Pd2AgSn (P4/mmm) by optPBE-vdW (remark: doubtful: it relaxed to a cell whose proportions differ from the given one's by over 8%) → lowest q = 0 optical phonon frequency ν_opt (minus sign if imaginary) 46.45 1/cm
Pb4SnS4Te (I4mm, tetragonal), +1% uniaxial strain along [100] by PBEsol → E_strain 0.414 meV per atom, uniaxial stress (+ tensile, − compressive) 0.500 GPa
CsTlIn2ICl3 (Cm) by r2SCAN → formation enthalpy -1.23 eV per atom
SrAuO2 (C2/m, monoclinic), -1.5% uniaxial strain along [010], other dimensions held by r2SCAN → E_strain 2.299 meV per atom, uniaxial stress (+ tensile, − compressive) -2.847 GPa
VMo2TaSe8 (P3m1), +1.5% uniaxial strain along [11-20] by r²SCAN+rVV10 → lattice parameter along the a axis 3.359 Å, c-axis lattice parameter 25.94 Å, crystallographic density Dx 6.850 g/cm3, mean nearest-neighbour (NN) spacing 2.536 Å, shortest center-to-vertex distance in the Mo coordination polyhedron 2.536 Å, longest Mo–neighbour distance in the first coordination sphere 2.550 Å
tin(II) bromide (Pnma, orthorhombic), -1.5% uniaxial strain along [001] by rev-vdW-DF2 (remark: doubtful) → mh* (harmonic average over directions) 0.794 m_e
TiSi2O6 (C2, monoclinic) by GW (G0W0@PBEsol) → calculated band gap 7.34 eV
Zr6CuTe2 (P-62m, hexagonal) by LDA → density of electronic states g(E) within roughly 0.2 eV on either side of the Fermi level 0.583 states/eV per atom
aluminum telluride (I4_1md, tetragonal) by r2SCAN → volume 35.9 A^3/atom
antimony tribromide (P-31m, trigonal) by r²SCAN+rVV10 → calculated direct band gap 2.317 eV
Sc2S2Te (Immm, orthorhombic) by optB88-vdW (remark: doubtful: it includes the strain energy of another functional's geometry) → formation enthalpy -1.93 eV per atom
BaMnOsO6 (P312) by HSE06 (remark: doubtful: the run may have ended in a false, metastable or unconverged electronic or spin state) → largest atomic spin magnetic moment 2.819 Bohr magnetons
CsHgZnSe2 (Cmme, orthorhombic) by MACE-MPA-0 (machine-learned potential) → formation enthalpy -0.63 eV per atom
MgV2O4 (Cmcm) by PBEsol (remark: not the ground state) → crystallographic density Dx 4.872 g/cm3, mean nearest-neighbour (NN) spacing 1.983 Å, lattice parameter along the a axis 2.793 Å, unit cell dimension b 9.494 Å, c-axis lattice parameter 9.775 Å, mean distance between the magnesium site and the 6 closest atoms 2.130 Å [measured: MgV2O4 (spinel, Fd-3m): density 4.246 g/cm³ (X-ray density)]
C4H8N2O2Se (P-1, triclinic), +1% biaxial strain in the (010) plane by r²SCAN+D3(BJ)-ATM (remark: doubtful) → electron effective mass m* 3.63 m_e
Lu2GeSe (R-3m, rhombohedral), on the lattice of Lu2SiSe by HSE06 → elastic stiffness coefficient c33 132.2 GPa, elastic stiffness coefficient c44 61.77 GPa, Voigt-Reuss-Hill Poisson ratio ν_VRH 0.218, isotropic aggregate VP 3.994 km s⁻¹, transverse elastic wave velocity in the polycrystal 2.398 km s⁻¹, ΘD (elastic) 276.2 K